Simulation summary

| crystal | symmetry | system | theory | remark | surface formation energy [J m-2] |
|---|---|---|---|---|---|
| (100)-oriented Al4Ni3Ti surface | I4/mmm, #139 | thickness t = 3.9 Å | MEAM (force field) | - | 1.59 |
| (101)-oriented In4CuAu surface | P4/mmm, #123 | thickness t = 3.7 Å | DFT-PBEsol | - | 0.67 |
| (001)-oriented Ti2Te surface | I4/mmm, #139 | thickness t = 13.1 Å | HISS | doubtful: it includes the strain energy of another functional's geometry | 2.26 |
| (110)-oriented Hf2CN surface | P4/nmm, #129 | thickness t = 9.1 Å | r2SCAN+SOC | doubtful: it includes the strain energy of another functional's geometry | 1.71 |
| ScSbO4 | P21/c | (001) surface, 7.9 Å film | r2SCAN+D3(BJ) | - | 1.77 |
| SnSeTe | Pnma | (001) surface, 8.8 Å film | PBEsol+D3 | doubtful: it includes the strain energy of another functional's geometry | 0.40 |
| CuSnSb | F-43m | (110) surface, 4.6 Å film | r2SCAN+SOC | - | 0.41 |
| (010)-oriented AuFeLa3 surface | C2/m, #12 | thickness t = 5.7 Å | DFT-HSE06 | doubtful: it includes the strain energy of another functional's geometry | 1.00 |
| (010)-oriented In2Mg2Ca3 surface | Immm, #71 | thickness t = 10.0 Å | DFT-r2SCAN | - | 0.84 |
| NaLi2AgI4 | I-42m | (100) surface, 9.9 Å film | DFT (LDA) | doubtful: it includes the strain energy of another functional's geometry | 0.42 |
| (110)-oriented Zr2ScMg surface | Pmm2, #25 | thickness t = 7.7 Å | HISS | doubtful: it includes the strain energy of another functional's geometry | 1.53 |
| Sn4OF6 | P212121 | (010) surface, 10.7 Å film | DFT-PBEsol | - | 0.10 |